Calculated properties

1. orthorhombic rhodium silicide RhSi [Pnma, #62], (101) surface plane, outer planes as cut: Si/Rh2/Rh2/Si at depths of 0.0/0.2/1.9/2.2 Å, axes: 5.6 × 3.1 × 6.4 Å: rev-vdW-DF2 (remark: not checked against measurements) work function 4.73 eV
2. the third transition state in the aqueous cleavage of the Ge-Si bond of GeF3-SiH3 (a cluster model of SiGe) by HF2⁻, 3 further explicit waters, etchant at 1 mol/L, associative path; at this point: Ge-Si breaks and H transfer: ωB97M-V/SMD//B3LYP-D4 Ge-Si WBO (bond to leaving group) 0.38, partial charge on the central Ge from IAO population analysis 1.72 e, IAO atomic charge on the departing Si atom 0.35 e
3. [Pb(C2H3O2)(H2O)3]⁺(aq), roughly square pyramidal, singlet, ligand bound by 2 carboxyl O; ligand, in any protonation state: acetate: B3LYP-D4/C-PCM with no outer waters bond length r(O-H) at the H bearing the most positive charge 0.972 Å, zero-point energy 315.4 kJ mol⁻¹, Pb coordination number 5
4. tetragonal (P42/nmc) Hf0.5Zr0.5O2 with Sc on 6.25% of the cation sites, compensating vacancies on 1.56% of the O sites and uncompensated vacancies on 1.56% of the O sites, stress-free, one quasi-random Hf15Zr15Sc2O62 cell: HSE06 (remark: not checked against measurements; the tetragonal cell is distorted, and is tetragonal only on average) calculated electronic band gap (counting any defect levels) 2.19 eV
5. the gas-phase dissociative ionization e⁻ + OsO2F2 → OsOF2⁺ + O + 2 e⁻: PBE0-D3(BJ)//ωB97X-D3(BJ) (remark: not checked against measurements) thermodynamic threshold energy at 0 K 14.44 eV
6. Si(CH3)2(OH)* dissociation into Si(CH3)(OH)* and CH3* on Ru(0001): rev-vdW-DF2 (remark: this method missed its lab check) transition-state energy relative to the adsorbed reactant 0.25 eV
7. interstitial H in amorphous In-Ga-Zn oxide (In:Ga:Zn = 2:1:2), charge +1, as a hydroxyl whose O is bonded to Zn at 1.94 Å, In at 2.06 Å, with the next O 1.67 Å from H: r2SCAN (remark: a learned potential made the glass; this method's wavenumbers just missed their lab check) O-H stretching vibration wavenumber without anharmonic correction 3381 cm⁻¹, O–H bond length 0.979 Å, Bader charge of the hydrogen atom 0.61 e
8. CNH2 adsorbed on Al/Ni-terminated NiAl(110): r²SCAN+rVV10//rev-vdW-DF2 (remark: the same calculation in rev-vdW-DF2 missed its lab check) formation energy (gas-phase references: CH4, NH3, H2) 1.99 eV
9. alpha-Al2O3, H-O pair (H(i)–O(i)), charge -1, C1 symmetry, local vibrational mode: the highest of 5, mainly a stretch of O-H: r2SCAN (remark: rough, as the stretch pulls hard on its neighbours) deuterium isotopic shift Δν in the harmonic approximation (D substituted for the defect H) -825.5 cm⁻¹, harmonic H/D frequency ratio with the defect's H replaced by D 1.373, change in harmonic vibrational frequency on ¹⁸O labelling of one ¹⁶O lying 0.99 Å from the H of the defect -9.2 cm⁻¹
10. CO2 adsorbate on a clean NiSi(010) substrate, space group Pnma (No. 62, standard setting), b shortest, coverage 0.89 per nm², intact: vdW-DF2 (remark: the thin slab distorts; the surface is metastable, as it has a lower form) shortest adsorbate–surface O–Si distance 1.71 Å
11. α-quartz SiO2 [P3221], C on Si's site next to Ge on Si's site, charge -1, spin 1/2, about C1 symmetry, nucleus: O with 1 Si at 1.58 Å and 1 Ge at 1.80 Å, 1.8 Å from the atom with the most spin: DD-PBE0 on HSE06 geometries (remark: this charge is never the stable one) isotropic ¹⁷O hyperfine constant A_iso -62.0 MHz, anisotropic part b of the ¹⁷O hyperfine interaction (A∥ = a_iso + 2b) -3.91 MHz, oxygen-17 quadrupole coupling constant (QCC) -6.49 MHz, integrated spin magnetization in the atom's Voronoi volume 0.026 electrons
12. added Cu atom in a-Al3O3N, mean over cells' lowest sites: r2SCAN (remark: not checked against measurements; a learned potential made the glass; a charge between them is left out, as it didn't stay on the guest) ε(+/−) − E_v 3.05 eV